Crystal, Case, Theory, Remark, "Shortest distance across the site, Si-Si (charge state +2) [Å]"
regular Si-Si bond site near the interface in model 3 of the SiO2/Si(001) stack, "1.6 Å into the Si from interface 1, at a site bonded to 1 O + 3 Si", DFT-HSE06, one site in one model, 3.21